We ran rev-vdW-DF2 with HSE06 band edges on an interstitial N atom in ceria (CeO2) in #225 (with the pure elements as reservoirs) (remark: a lower state may be missing; not checked against measurements) and found that its formation energy with the Fermi level at midgap is 3.59 eV and its preferred defect charge q with the electron chemical potential at mid-gap is 1 e.
We ran r2SCAN+rVV10 on the band of the rock of CH3 bonded to C (mixed with the Hf-N stretch of N bonded to two C and Hf; the 4th highest in wavenumber of 4 such; one mode per cell) at the reacting site after the step O-H* + Hf(NEtMe)4 → O-Hf(NEtMe)3* + HNEtMe on a-SiO2 (4.1 OH/nm²) (1.5 nm² cell) (remark: not checked against measurements; one small patch, and a learned potential made the glass; the product may have lower forms) and found that its IIR per cell (E ⊥ surface) is 0.0 km/mol.